Computed values

Crystal, Space group, Theory, Result
thallium strontium plutonium oxide Tl2SrPu3O12, C2/m, HSE, computed VBM–CBM gap 2.53 eV
intermetallic ZrMnNiAl5, I4mm, r²SCAN, volume per atom 15.0 Å³/atom
scandium manganese platinum carbide Sc2MnPtC, P4/mmm, r²SCAN, DOS(E_F) 0.33 per eV per atom
FeAgSb6, C2/m, r2SCAN+rVV10, orbital-resolved DOS at E_F for Fe 3d (eV⁻¹ per Fe atom) 0.65; orbital-resolved DOS at E_F for Ag 4d (eV⁻¹ per Ag atom) 0.14; orbital-resolved DOS at E_F for Sb 5s (eV⁻¹ per Sb atom) 0.038; orbital-resolved DOS at E_F for Sb 5p (eV⁻¹ per Sb atom) 0.24
L12 Fe3Ga, Pm-3m, r²SCAN, shear modulus of elasticity 62.0 GPa; tensile modulus 166 GPa; Poisson's coefficient ν 0.34; theoretical density 8.16 g/cm^3; modulus of hydrostatic compression 175 GPa; universal anisotropy factor A_U 6.3
intermetallic Sc4Ru3Ag, R-3m, r²SCAN, Bader partial charge averaged over Sc sites 1.51 e; Bader partial charge averaged over Ru sites -1.60 e; Bader partial charge averaged over Ag sites -1.21 e
intermetallic LaY6In, P4/mmm, r²SCAN, on-site magnetic moment m_La -0.05 μ_B; on-site magnetic moment m_In -0.04 μ_B
rubidium osmium fluoride Rb2OsF6, P-3m1, r²SCAN, m* of holes parallel to the (001) plane 12 m_0
intermetallic Sc4HfAl2, R-3m, r²SCAN, Bader partial charge averaged over Sc sites 1.07 e; Bader partial charge averaged over Hf sites 0.05 e; Bader partial charge averaged over Al sites -2.17 e
silver zinc indium selenide AgZnInSe3, Cm, r2SCAN+rVV10 shifted to the HSE06 gap, "static refractive index n(0) 2.68; electronic dielectric constant 7.16; RI at 589 nm 2.84; optical anisotropy Δn in the long-wavelength limit 0.034; birefringence (λ = 589 nm) 0.247; E_onset (direct absorption, α = 1/μm) 1.06 eV"
intermetallic Zr2NbGa2, P4/mbm, r²SCAN, DOS(E_F) 0.73 per eV per atom
lithium silver plutonium bromide Li2AgPuBr8, P-1, r2SCAN+U, Ag-projected spin moment magnitude from a calculation with spin-orbit coupling 0.18 μ_B; Pu-projected spin moment magnitude from a calculation with spin-orbit coupling 3.84 μ_B
calcium molybdenum fluoride CaMoF5, C2/c, r2SCAN+U shifted to the HSE06 gap, static refractive index n(0) 1.51; electronic dielectric constant 2.28; RI at 589 nm 1.52; optical anisotropy Δn in the long-wavelength limit 0.030; birefringence (λ = 589 nm) 0.031; Abbe number (ν_d) 58
CsInSn2F8, P-1, r²SCAN, effective hole mass along a direction 24 degrees from the crystallographic b axis 1.8 m_0; m_h* at 9° from [11−1] 3.6 m_0; m_h* at 17° from [101] 6.5 m_0
intermetallic Ir5BeGa4, P4/mmm, r²SCAN, imaginary dielectric function ε_2 (interband only) at 0.5 eV 35; imaginary dielectric function ε_2 (interband only) at 0.75 eV 17; imaginary dielectric function ε_2 (interband only) at 1 eV 16; imaginary dielectric function ε_2 (interband only) at 1.25 eV 21; imaginary dielectric function ε_2 (interband only) at 1.5 eV 20; imaginary dielectric function ε_2 (interband only) at 2 eV 16
lutetium nickel carbide LuNiC2, Amm2, r²SCAN, reflectance at 450 nm 33 %; reflectance at 550 nm 41 %; reflectance at 633 nm 44 %; reflectance at 650 nm 44 %